Q: What does MEAM (force field) give for MnFe6 [C2/m] (remark: without LO-TO splitting)?
A: The maximum zone-center phonon frequency (no LO-TO splitting) is 237 1/cm.